1. orthorhombic V₃C(010) surface [Cmcm, No. 63], 12.6 Å slab: DFT-r2SCAN computed VBM–CBM gap 0.00 eV
2. monoclinic AlB₆P₅As₂ [Cm, No. 8]: DFT-r2SCAN density of states N(E) averaged over approximately EF ± 0.4 eV 0.122 states/eV per atom
3. orthorhombic InNbTi₂(001) surface [Cmcm, No. 63], 4.7 Å slab: AM05 (remark: doubtful: the cells may differ in a second way, such as a distortion that only some of them made, so their differences needn't come from the stated change) electron work function 3.98 eV
4. tetragonal RhCs₄O₄(100) surface [I4/m, No. 87], 12.9 Å slab: r2SCAN+D3(BJ) (remark: not the ground state) computed VBM–CBM gap 0.95 eV
5. GaTi₂C MAX phase [P6₃/mmc, No. 194], substitutional oxygen on the carbon site, 1/8 substitution: DFT-r2SCAN substitutional energy -3.53 eV
6. ScTiCo2, (110) film, about 8 Å thick, with Lu for the outermost Sc: DFT-PBEsol electron work function 3.76 eV
7. monoclinic HgInAu₄Ag₂Mg₄ [P2/m, No. 10]: DFT-r2SCAN volume 18.3 Å³/atom
8. tetragonal Y₄Mg₅Ca [P4/mmm, No. 123]: PET-OMAD-S (machine-learned potential) G_VRH 19.68 GPa, Young's modulus (Voigt–Reuss–Hill average) 50.14 GPa, C11 47.17 GPa, C12 31.97 GPa, C13 31.75 GPa, C33 47.20 GPa